Compound & Space group & Functional & Volumetric mass density [g/cc] & ΔE vs. competing phases [meV per atom] & E$_{coh}$ per atom [eV atom⁻¹] \\
\hline
MgAlSbTe & P3m1 & r2SCAN+rVV10 & 4.00 & 57 & 3.29 \\